Computed values

At the RPBE on r²SCAN geometries level, Os$_{Ni}$ in Ni$_3$Si (trinickel silicide) (space group Pm$\bar{3}$m) (chemical potentials bounded by the elemental phases or spontaneous vacancy formation, competing compounds not considered) (remark: not checked against measurements) shows a solution energy (Ni-rich, Os from bulk Os) of 1.19 eV and a solution energy (Si-rich, Os from bulk Os) of 0.62 eV.

At the HSE06 on r²SCAN geometries level, titanium interstitial in amorphous HfAl$_2$O$_5$ (charge state q = +4, electron chemical potential at midgap, average over the cells' most stable sites) (remark: not checked against measurements; a learned potential made the glass; the glass settled further in some cells) shows a solution energy (against a free Ti atom) of -8.12 eV.

According to RPBE on r²SCAN geometries, Mn on Ta's site in Ta4N5 (space group I4/m) (rich limits set by the pure elements or spontaneous vacancies, ignoring other compounds) (remark: not checked against measurements) has a solution energy (Ta-rich, Mn from bulk Mn) of 1.88 eV and a solution energy (N-rich, Mn from bulk Mn) of 0.11 eV.

At the RPBE on rescaled r²SCAN geometries level, I trapped at a vacancy of Pt in PtAl2 (space group Fm-3m) (I next to 8 Al, including the vacancy's formation, I taken from I2 gas, removed Pt referred to the pure element) (remark: not checked against measurements) shows a solution energy (without zero-point energy) of 3.50 eV and a solution energy (with zero-point energy from r2SCAN) of 3.51 eV.